DFT results

Calculations on NiHgF₃ (Pm-3m) (spins alternating (110) planes) with LDA yield a volume of 12 Å³/atom. Calculations on ScHf₄N₅ (I4/m) with PBEsol yield a volume of 11 Å³/atom. With PBEsol, we obtain for Hf5ZrN6 (C2/m) (-1% biaxial strain in the (001) plane) a volume of 11 Å³/atom. Calculations on Pt₃PdGeSi₃ (Pm) (+3% biaxial strain in the (100) plane) with PET-OMat-S (machine-learned potential) yield a volume of 16 Å³/atom.